Simulation summary

| formula | system | theory | remark | stable charge across the gap of amorphous InGaZnO4 [e] |
|---|---|---|---|---|
| near-interface Sn_Ga plus H in an a-HfO₂/a-InGaZnO₄ stack | 1.2 Å from interface 1 on the amorphous InGaZnO₄ side | r2SCAN | one site in one model; shallow levels aren't counted; includes a wider rearrangement of the stack | 2 |